Computed values

Formula  Symmetry  Case  Theory  γ_surf [J m⁻²]
orthorhombic MgPt2Ti  Pmmn  (211)-oriented surface  r2SCAN  1.48
triclinic copper metasilicate  P-1  (001)-oriented surface  r²SCAN+U+rVV10  0.87